amorphous InGaZnO$_4$ quenched at 3 K/ps, O atom (bonded to 1 Ga and 2 Zn at 1.80 to 1.91 Å), defect-free, quenched sample 2
functional: LAK on r²SCAN geometries
remark: such values missed their lab check; a learned potential made the glass
quadrupole coupling C_Q of ¹⁷O: 5.20 MHz